With r2SCAN+rVV10, we obtain for Mo3N5 [Cmcm, orthorhombic] a heat of formation of -0.33 eV atom⁻¹.
With r2SCAN+rVV10, we obtain for NbTeSe [P-3m1, trigonal] a heat of formation of -0.77 eV atom⁻¹.
Calculations on Al18AuPtBa5 [P4/nmm, tetragonal] with r²SCAN yield a heat of formation of -0.40 eV atom⁻¹.
Calculations on Mn4Ni7Sn6 [Im-3m] with r²SCAN yield a heat of formation of -0.09 eV atom⁻¹.
With r²SCAN, we obtain for SnRh2Ca [Fm-3m, cubic] a heat of formation of -0.58 eV atom⁻¹.
With r²SCAN, we obtain for SiB38N37 [P3, trigonal] a heat of formation of -1.27 eV atom⁻¹.
Calculations on Ti36N43 [R3, rhombohedral] with r²SCAN yield a heat of formation of -1.77 eV atom⁻¹.
With r2SCAN+rVV10, we obtain for Ga2GeSiSe2 [R3m, rhombohedral] a heat of formation of -0.44 eV atom⁻¹.